Calculated properties

interstitial H at the coincidence interface of B20 CoSi(001) with O-terminated α-quartz SiO2(0001), one solute atom per 1.54 nm², with SiO₂ strained 2.9% and 1.8% to fit a 8:7 surface-cell match at 0° rotation by DFT-r2SCAN (remark: not checked against measurements; an idealized interface, with no sites tried inside the SiO2; the partner has distorted; the host has moments that may be an artifact; the interface was relaxed in a higher electronic state) => minimum segregation energy over all sites, referenced to an interstitial site in bulk CoSi (negative = attractive) -1.26 eV
interstitial O at the coincidence interface of B20 CoSi(001) with TiN(001), one solute atom per 0.77 nm², with TiN strained -2.4% and -2.4% to fit a 4:9 surface-cell match at 0° rotation by RPBE (remark: not checked against measurements; an idealized interface, with no sites tried inside the TiN; the interface was relaxed in a higher electronic state) => minimum segregation energy over all sites, referenced to an interstitial site in bulk CoSi (negative = attractive) -3.33 eV